{"compound": "Lu6 Ni2 Sn1", "space_group": "Immm", "system": "(1 0 1)-oriented surface, without spin polarization", "method": "r²SCAN", "surface energy per unit area [J/m²]": 1.25}
{"compound": "Hf2 P1", "space_group": "I4/mcm", "method": "r²SCAN", "formation energy from the elements [eV per atom]": -1.04}
{"compound": "Nb1 Ni3", "space_group": "Pmmn", "method": "r²SCAN", "net magnetization [μB/atom]": 0.00}
{"compound": "Ge1 O8 Zr3", "space_group": "I-42m", "system": "(1 1 0)-oriented surface", "method": "r²SCAN", "surface energy per unit area [J/m²]": 1.59}
{"compound": "Ge1 In1 Se3", "space_group": "P-31m", "method": "r2SCAN+rVV10", "crystallographic density Dx [g/cm³]": 5.50, "decomposition energy (negative if stable) [meV/atom]": -41, "cohesive energy Ec [eV per atom]": 3.48}
{"compound": "Ni1 Y3", "space_group": "Pnma", "method": "r²SCAN", "maximum local magnetic moment [μB]": 0.08, "Js [T]": 0.08, "unsigned degree of spin polarisation at EF [%]": 3, "energy of the lowest non-ferromagnetic order relative to the ferromagnetic state [meV per magnetic atom]": 7}
{"compound": "Ag1 F6 Mn1", "space_group": "P-1", "method": "r²SCAN", "crystallographic density Dx [g/cm³]": 4.54, "decomposition energy (negative if stable) [meV/atom]": -53, "cohesive energy Ec [eV per atom]": 3.58}
{"compound": "magnesium orthovanadate (Mg3V2O8)", "space_group": "Cmce", "system": "(1 3 1)-oriented surface", "method": "r²SCAN", "surface energy per unit area [J/m²]": 0.96}